Computed values

Within a collision-limit estimate on CCSD(T)//PBE0-D3(BJ), the gas-phase reaction MnCp(CO)2(OH2) → MnCp(CO)(OH2) + CO (remark: not checked against measurements; a ground state's spin is unsure; a large T1 diagnostic) is found to have a log10 of the upper-bound first-order rate constant (s⁻¹) in the high-pressure limit at 200 °C of 1.4, a log10 of the upper-bound first-order rate constant (s⁻¹) in the high-pressure limit at 300 °C of 4.9 and a log10 of the upper-bound first-order rate constant (s⁻¹) in the high-pressure limit at 400 °C of 7.3. the gas-phase reaction ZnI2 → ZnI + I was studied in a collision-limit estimate on CCSD(T)//PBE0-D3(BJ) (remark: not checked against measurements), where its log10 of the upper-bound first-order rate constant (s⁻¹) in the high-pressure limit at 200 °C equals -17.8, its log10 of the upper-bound first-order rate constant (s⁻¹) in the high-pressure limit at 300 °C equals -11.8 and its log10 of the upper-bound first-order rate constant (s⁻¹) in the high-pressure limit at 400 °C equals -7.5. the gas-phase reaction Y(iBu)Cl2 → YCl2 + iBu was studied in a collision-limit estimate on PBE0-D3(BJ) (remark: not checked against measurements), where its log10 of the upper-bound first-order rate constant (s⁻¹) in the high-pressure limit at 200 °C equals -10.7, its log10 of the upper-bound first-order rate constant (s⁻¹) in the high-pressure limit at 300 °C equals -5.4 and its log10 of the upper-bound first-order rate constant (s⁻¹) in the high-pressure limit at 400 °C equals -1.6. Within a collision-limit estimate on CCSD(T)//PBE0-D3(BJ), the gas-phase reaction AsH2(NH2) → AsH2 + NH2 (remark: not checked against measurements) is found to have a log10 of the upper-bound first-order rate constant (s⁻¹) in the high-pressure limit at 200 °C of -11.4, a log10 of the upper-bound first-order rate constant (s⁻¹) in the high-pressure limit at 300 °C of -6.3 and a log10 of the upper-bound first-order rate constant (s⁻¹) in the high-pressure limit at 400 °C of -2.8. the gas-phase reaction SiMe3(iPr-amd) → SiMe3 + iPr-amd (iPr-amd: N,N'-diisopropylacetamidinato) was studied in a collision-limit estimate on ωB97M-V//PBE0-D3(BJ) (remark: not checked against measurements), where its log10 of the upper-bound first-order rate constant (s⁻¹) in the high-pressure limit at 200 °C equals -22.6, its log10 of the upper-bound first-order rate constant (s⁻¹) in the high-pressure limit at 300 °C equals -15.0 and its log10 of the upper-bound first-order rate constant (s⁻¹) in the high-pressure limit at 400 °C equals -9.7. the gas-phase reaction Zr(NMe2)3(OEt) → Zr(NMe2)2(OEt) + NMe2 was studied in a collision-limit estimate on PBE0-D3(BJ) (remark: not checked against measurements), where its log10 of the upper-bound first-order rate constant (s⁻¹) in the high-pressure limit at 200 °C equals -19.2, its log10 of the upper-bound first-order rate constant (s⁻¹) in the high-pressure limit at 300 °C equals -12.5 and its log10 of the upper-bound first-order rate constant (s⁻¹) in the high-pressure limit at 400 °C equals -7.8. Within a collision-limit estimate on PBE0-D3(BJ), the gas-phase reaction SbCl2 → SbCl + Cl (remark: not checked against measurements) is found to have a log10 of the upper-bound first-order rate constant (s⁻¹) in the high-pressure limit at 200 °C of -19.7, a log10 of the upper-bound first-order rate constant (s⁻¹) in the high-pressure limit at 300 °C of -13.6 and a log10 of the upper-bound first-order rate constant (s⁻¹) in the high-pressure limit at 400 °C of -9.2. Within a collision-limit estimate on ωB97M(2)//PBE0-D3(BJ), the gas-phase reaction VOI3 → VOI2 + I (remark: not checked against measurements) is found to have a log10 of the upper-bound first-order rate constant (s⁻¹) in the high-pressure limit at 200 °C of -9.5, a log10 of the upper-bound first-order rate constant (s⁻¹) in the high-pressure limit at 300 °C of -4.8 and a log10 of the upper-bound first-order rate constant (s⁻¹) in the high-pressure limit at 400 °C of -1.6. the gas-phase reaction Ga(NMe2)(OiPr)2 → Ga(OiPr)2 + NMe2 was studied in a collision-limit estimate on ωB97M-V//PBE0-D3(BJ) (remark: not checked against measurements), where its log10 of the upper-bound first-order rate constant (s⁻¹) in the high-pressure limit at 200 °C equals -14.0, its log10 of the upper-bound first-order rate constant (s⁻¹) in the high-pressure limit at 300 °C equals -8.2 and its log10 of the upper-bound first-order rate constant (s⁻¹) in the high-pressure limit at 400 °C equals -4.1. Within a collision-limit estimate on ωB97M(2)//PBE0-D3(BJ), the gas-phase reaction Zr(OH) → Zr + OH (remark: not checked against measurements; spin-orbit coupling is treated only roughly; a ground state's spin is unsure) is found to have a log10 of the upper-bound first-order rate constant (s⁻¹) in the high-pressure limit at 200 °C of -40.2, a log10 of the upper-bound first-order rate constant (s⁻¹) in the high-pressure limit at 300 °C of -30.4 and a log10 of the upper-bound first-order rate constant (s⁻¹) in the high-pressure limit at 400 °C of -23.6. Within a collision-limit estimate on r²SCAN-D4//PBE0-D3(BJ), the gas-phase reaction Hf(NMe2)3 → Hf(NMe2)2 + NMe2 (remark: not checked against measurements) is found to have a log10 of the upper-bound first-order rate constant (s⁻¹) in the high-pressure limit at 200 °C of -20.5, a log10 of the upper-bound first-order rate constant (s⁻¹) in the high-pressure limit at 300 °C of -13.6 and a log10 of the upper-bound first-order rate constant (s⁻¹) in the high-pressure limit at 400 °C of -8.8. the gas-phase reaction SiMe3(CF3) → SiMe2(CF3) + Me was studied in a collision-limit estimate on CCSD(T)//PBE0-D3(BJ) (remark: not checked against measurements), where its log10 of the upper-bound first-order rate constant (s⁻¹) in the high-pressure limit at 200 °C equals -24.0, its log10 of the upper-bound first-order rate constant (s⁻¹) in the high-pressure limit at 300 °C equals -16.5 and its log10 of the upper-bound first-order rate constant (s⁻¹) in the high-pressure limit at 400 °C equals -11.3. the gas-phase reaction CrF → Cr + F was studied in a collision-limit estimate on r²SCAN-D4//PBE0-D3(BJ) (remark: not checked against measurements), where its log10 of the upper-bound first-order rate constant (s⁻¹) in the high-pressure limit at 200 °C equals -38.4, its log10 of the upper-bound first-order rate constant (s⁻¹) in the high-pressure limit at 300 °C equals -29.1 and its log10 of the upper-bound first-order rate constant (s⁻¹) in the high-pressure limit at 400 °C equals -22.6. Within a collision-limit estimate on ωB97M-V//PBE0-D3(BJ), the gas-phase reaction Mo(C4H6)(CO)4 → Mo(CO)4 + butadiene (C4H6: butadiene) (remark: not checked against measurements) is found to have a log10 of the upper-bound first-order rate constant (s⁻¹) in the high-pressure limit at 200 °C of -3.5, a log10 of the upper-bound first-order rate constant (s⁻¹) in the high-pressure limit at 300 °C of 0.5 and a log10 of the upper-bound first-order rate constant (s⁻¹) in the high-pressure limit at 400 °C of 3.4. Within a collision-limit estimate on ωB97M(2)//PBE0-D3(BJ), the gas-phase reaction [Ag(iPr-amd)]2 → 2 Ag(iPr-amd) (iPr-amd: N,N'-diisopropylacetamidinato) (remark: not checked against measurements) is found to have a log10 of the upper-bound first-order rate constant (s⁻¹) in the high-pressure limit at 200 °C of -13.5, a log10 of the upper-bound first-order rate constant (s⁻¹) in the high-pressure limit at 300 °C of -7.3 and a log10 of the upper-bound first-order rate constant (s⁻¹) in the high-pressure limit at 400 °C of -3.0. Within a collision-limit estimate on PBE0-D3(BJ), the gas-phase reaction BH3(NH3) → BH3 + NH3 (remark: not checked against measurements) is found to have a log10 of the upper-bound first-order rate constant (s⁻¹) in the high-pressure limit at 200 °C of 3.1, a log10 of the upper-bound first-order rate constant (s⁻¹) in the high-pressure limit at 300 °C of 5.6 and a log10 of the upper-bound first-order rate constant (s⁻¹) in the high-pressure limit at 400 °C of 7.3.